Calculated properties

r²SCAN run on added chlorine atom in amorphous Ru70Ta30, in one cell, at the most stable site, with nearby atoms Ru 2.30, Ru 2.35, Ru 2.41, Ta 2.51, Ta 2.59, Ru 2.74, Ta 3.00, Ta 3.06 Å away (remark: a most stable site has a host atom moved to another place, and a lower one may have been missed; a learned potential made the glass) finished: Cl vibrational frequency (frozen host, lowest of three modes) = 177 cm^-1, frequency of the second-lowest of the three chlorine vibrational modes with the host held fixed = 242 cm^-1, Cl vibrational frequency (frozen host, highest of three modes) = 316 cm^-1
rev-vdW-DF2 run on transition state for Cl penetration into the Sc-terminated ScSi(010) surface, axes c < a < b, 1.7 Cl atoms/nm², between its most stable site on the surface and that 2.15 to 4.3 Å deep (remark: the saddle leads to a state with a displaced host atom) finished: lower of the two Cl vibrational frequencies perpendicular to the path (host atoms fixed) = 164 cm^-1, Cl local vibrational mode (LVM) frequency, higher of two normal to the migration path, host frozen = 224 cm^-1